Ti3ZnC2 MAX phase, neutral missing carbon atom, 48-site supercell by HSE06 → D(E) averaged from about 0.4 eV below to about 0.4 eV above EF 0.330 states/eV per atom